compound, space group, system, functional, remark, result
InAlO3, "R32, rhombohedral", "biaxially strained by -2.25% in the (11-20) plane, cell otherwise fixed", MACE-MPA-0 (machine-learned potential), -, ΔE vs. the undeformed cell 14.98 meV atom⁻¹; average in-plane stress (tensile positive) -10.40 GPa
GaAl, "R-3m, rhombohedral", "biaxially strained by -3% in the (0001) plane, cell otherwise fixed", DFT-PBEsol, "doubtful: the k-mesh, or the interpolation on it, may be too coarse", ΔE vs. the undeformed cell 15.92 meV atom⁻¹; average in-plane stress (tensile positive) -5.027 GPa
In4Ga3AlN8, "P3m1, trigonal", "(11-20) biaxial strain, ε = -1%", MACE-MPA-0 (machine-learned potential), -, ΔE vs. the undeformed cell 2.102 meV atom⁻¹; average in-plane stress (tensile positive) -2.443 GPa
BaFe2S3, "Cmcm, orthorhombic", -0.75% uniaxial deformation along [100], PET-MAD-S 1.6 (machine-learned potential), -, ΔE vs. the undeformed cell 0.233 meV atom⁻¹; longitudinal stress in uniaxial tension (+) or compression (−) -0.504 GPa